Computed values

| formula | symmetry | functional | result |
|---|---|---|---|
| Ba2TaO5 | Pnma | r²SCAN | hole mass (along b) 1.5 m_e; hole mass (along a) 14 m_e; hole mass (along c) 14 m_e |
| Ni3Ti2Te3O16 | Cm | r2SCAN+U | hole mass (along b) 1.2 m_e |